DFT results

Task: estimate the SevenNet-l3i5 (machine-learned potential) result for Na3TeO3F3 [R3].
Answer: elastic constant C44 22.05 GPa, Poisson's ratio (Hill average) 0.269, longitudinal speed of sound in a polycrystal 4.502 km/s, transverse speed of sound in a polycrystal 2.529 km/s and elastic Debye temperature 347.2 K

Task: estimate the r2SCAN result for FeMnO3 [R3].
Answer: elastic constant C44 72.66 GPa, largest spin moment on one atom 3.923 μB, Poisson's ratio (Hill average) 0.328, longitudinal speed of sound in a polycrystal 7.521 km/s, transverse speed of sound in a polycrystal 3.806 km/s and elastic Debye temperature 588.9 K

Task: estimate the PBEsol result for TiFeCoGa [F-43m].
Answer: elastic constant C44 133.5 GPa, Poisson's ratio (Hill average) 0.258, longitudinal speed of sound in a polycrystal 6.816 km/s, transverse speed of sound in a polycrystal 3.891 km/s and elastic Debye temperature 566.1 K

Task: estimate the HSE06 result for In2Pd [Fm-3m].
Answer: elastic constant C44 27.55 GPa, Poisson's ratio (Hill average) 0.359, longitudinal speed of sound in a polycrystal 3.777 km/s, transverse speed of sound in a polycrystal 1.773 km/s and elastic Debye temperature 212.5 K

Q: What does PET-OMat-S (machine-learned potential) give for TiSc4Mg3 [P4/mmm]?
A: The elastic constant C44 is 45.63 GPa, the Poisson's ratio (Hill average) is 0.273, the longitudinal speed of sound in a polycrystal is 5.587 km/s, the transverse speed of sound in a polycrystal is 3.124 km/s and the elastic Debye temperature is 365.0 K.

Q: What does SevenNet-l3i5 (machine-learned potential) give for LaPdAuAg [R3m]?
A: The elastic constant C44 is 19.14 GPa, the Poisson's ratio (Hill average) is 0.395, the longitudinal speed of sound in a polycrystal is 3.266 km/s, the transverse speed of sound in a polycrystal is 1.363 km/s and the elastic Debye temperature is 162.4 K.

Q: What does EAM (force field) give for Pt3PdNi4 [I4/mmm]?
A: The elastic constant C44 is 88.29 GPa, the Poisson's ratio (Hill average) is 0.376, the longitudinal speed of sound in a polycrystal is 4.333 km/s, the transverse speed of sound in a polycrystal is 1.934 km/s and the elastic Debye temperature is 278.7 K.

Q: What does PET-OMat-S+D3(BJ) (machine-learned potential) give for ordered Cd0.6Hg0.4Se0.2Te0.8 [I-4m2]?
A: The elastic constant C44 is 17.10 GPa, the Poisson's ratio (Hill average) is 0.368, the longitudinal speed of sound in a polycrystal is 2.930 km/s, the transverse speed of sound in a polycrystal is 1.338 km/s and the elastic Debye temperature is 139.0 K.